Simulation summary

We ran r²SCAN+rVV10//rev-vdW-DF2 on solid C7H20BNSi (SMILES [BH3-][N+]1([Si](C)(C)C)CCCC1) (crystalline molecular solid, P21/c symmetry, primitive-cell Z = 4) (remark: the same calculation in rev-vdW-DF2 missed its lab check on differences between like compounds) and found that its static-lattice sublimation energy is 100.5 kJ/mol and its Δ_subH at 298 K is 95.7 kJ/mol.
When O on As's site at the Al core of the 30° Shockley partial in AlAs in F-43m (Burgers vector 1/6⟨112⟩, line along ⟨110⟩, glide plane (111), core structure: glide set, with its core atoms paired along the line, one defect per 16.1 Å of line) is calculated with r²SCAN, the distance between O and its closest neighboring atom at the core, charge +1 is 1.86 Å, the Löwdin Q(O), core site, charge state +1 is -0.81 e, the distance of the lowest-energy site from the dislocation core centre, charge state +1 is 2.9 Å and the percentage excess in Voronoi volume, in the pristine core, at its preferred site in charge state +1 is -1.0 %.
We ran HSE06//r²SCAN+rVV10 on an individual rhenium adatom on the surface of monolayer 1T-HfS2 (remark: the same calculation in r2SCAN+rVV10 missed its lab check on barriers) and found that its Ed (hopping, easiest direction) is 0.751 eV.
When an O atom (bonded to 4 In; 3.76 Å from the defect) at interstitial H (charge +1; as a hydroxyl; nearest metals In at 2.6 Å, In at 2.6 Å, In at 2.6 Å, In at 2.7 Å and In at 2.8 Å) in amorphous form of In2O3 is calculated with HSE06 on r²SCAN geometries (remark: such values missed their lab check; a learned potential made the glass), the ¹⁷O C_Q is 5.47 MHz.